Computed values

cyclo[C(CC)CHCHCHCHCH]_ad + O_ad → cyclo[C(CC)CCHCHCHCH]_ad + OH_ad on the (111) surface of Mo by rev-vdW-DF2 -> C-H distance in the transition state (breaking bond) 1.42 Å, H-O distance in the transition state (forming bond) 1.21 Å, magnitude of the transition state's imaginary frequency (rigid slab) 1297 cm-1, net Bader charge on the adsorbate in the transition state -2.63 e, zero-point correction to the forward barrier -0.14 eV
C substituting for Si at the coincidence interface of Si-terminated CoSi2(111) with Ru(0001), one solute atom per 0.86 nm², matched at 7:13 surface cells, rotated by 5.2°, Ru strained by 2% and 2% by PBEsol (remark: not checked against measurements; an idealized interface, with no sites tried inside the Ru; the solute relaxes over 1 Å off that site) -> segregation energy from a substitutional site in bulk CoSi2 (negative if bound) (most stable site) -1.18 eV
gas-phase dissociation GeH(NMe2) → GeH + NMe2 by ωB97M-V//ωB97X-D3(BJ) (remark: not checked against measurements) -> bond dissociation energy at 0 K 3.27 eV
Cu₂O(100) with 5.6 bridging OH/nm² (model of native copper oxide), reaction [C6H6N]* + Hf(NMe2)4 → NMe2* + [C6H6N]Hf(NMe2)3 (Hf(NMe2)4 = tetrakis(dimethylamido)hafnium) at a full inhibitor layer of aniline (bound by aniline + OH* → C6H6N* + H2O; 4.2 per nm²), less one molecule per cell,, supercell area of 1.43 nm² by rev-vdW-DF2//r2SCAN+rVV10 (remark: not checked against measurements; in the adsorbed product the ligand only bridges to the surface) -> reaction energy (from the separated reactants to the adsorbed products) 1.64 eV
gas-phase reaction GeH2(NH2Me) → GeH2 + MeNH2 by r2SCAN-D4//PBE0-D3(BJ) (remark: not checked against measurements) -> bond dissociation enthalpy at 298 K 121.6 kJ/mol
the reaction C2* → 2 C* on Al-terminated γ-TiAl(110) by harmonic transition-state theory on r2SCAN+rVV10//rev-vdW-DF2 (remark: the same calculation in rev-vdW-DF2 missed its lab check on barriers; the saddle has no imaginary mode on a rigid slab; the surface itself rearranges; the barrier may be too low, as DFT didn't follow the whole path; the slab's lower magnetic state isn't used) -> log10 of the forward rate constant in s⁻¹ (200 °C) 2.2, log10 of the forward rate constant in s⁻¹ (300 °C) 4.0, log10 of the forward rate constant in s⁻¹ (400 °C) 5.3, log10 of the backward rate constant in s⁻¹ (300 °C, per site at unit coverages) -0.6
non-crystalline In–Ga–Zn oxide with [In]:[Ga]:[Zn] = 1:3:6, O atom (bonded to 1 Ga and 3 Zn; 3.00 Å from the defect) at interstitial H (charge -1; as H on metal; nearest metals Zn at 1.6 Å, Zn at 1.7 Å, Zn at 2.7 Å, Zn at 3.0 Å and Zn at 3.0 Å) by HSE06 on r2SCAN geometries (remark: such values missed their lab check; a learned potential made the glass; usually not the lowest form at this charge; the sign means little, as η is near 1) -> quadrupole coupling C_Q of ¹⁷O 1.72 MHz
missing O atom with N added, near the boundary of amorphous Al₂O₃ on amorphous InGa₃Zn₂O₈, 1.1 Å from interface 1 on the amorphous InGa₃Zn₂O₈ side by r2SCAN (remark: one site in one model; a metastable level in HSE06; the glass itself may hold the carrier; includes a wider rearrangement of the stack; an unsure charge correction; its depth differs with its charge; the same calculation in HSE06 missed its lab check) -> transition level above valence band of amorphous InGa3Zn2O8 (+4/+3) 0.62 eV